Calculated properties

HISS predicts that interstitial O near the interface of SiO2 on 4H-SiC(11-20) (1.4 Å into the 4H-SiC from interface 1, bonded to 2 Si at charge +2, bonded to 3 Si at charge -2) (remark: one site in one model; includes a wider rearrangement of the stack; its rebonding leaves an atom further out short of a bond; the defect moves or rebonds away from this site; the same calculation in HSE06 missed its lab check) has a defect level (+2/+1) above EV of 4H-SiC of 0.09 eV and a defect level (+1/0) above EV of 4H-SiC of 1.33 eV.